{"formula": "freestanding (-101)-oriented monoclinic ZrO2 (P21/c) thin film with a thickness of 16 cation layers", "case": "without adsorbed species", "xc": "r²SCAN+rVV10", "remark": "not checked against measurements", "in-plane surface stress τ in the direction of the 5.23 Å cell vector (positive in tension) [N/m]": -3.54, "transverse surface stress (90° to the 5.23 Å cell axis, tensile > 0) [N/m]": 1.87, "absolute in-plane shear surface stress parallel to the 5.23 Å cell edge [N/m]": 0.03}